## Pb2HfTiO6 (R3m)
GGA-PBE results
ρ_calc: 8.909 g/cm^3
mean NN distance: 2.073 Å
a: 5.763 Å
c lattice constant: 14.32 Å

## hieratite (potassium fluorosilicate), uniaxial [111] strain of +3%, laterally clamped
GGA-PBEsol results
E_strain: 1.322 meV/atom
uniaxial stress (tension positive): 0.947 GPa